First-principles data

compound; symmetry; case; functional; frequency of the softest zone-centre optic mode with a machine-learning interatomic potential (negative when imaginary) [cm⁻¹]; highest Γ-point phonon frequency without LO-TO splitting (machine-learning potential) [cm⁻¹]; lowest vibrational wavenumber among modes that double the unit cell (machine-learned force field, negative when imaginary) [cm⁻¹]; imaginary soft-mode frequency from an ML potential (most negative value, 0 if none) [cm⁻¹]; maximum phonon frequency (machine-learning potential) [cm⁻¹]; mean phonon frequency ⟨ω⟩ (MLIP) [cm⁻¹]
Nb5TcNi2B6; Cm, No. 8; element: Tc; a learned potential, harmonic, on a structure that the potential relaxed and DFT didn't; 136; 636; 71; 0; 646; 361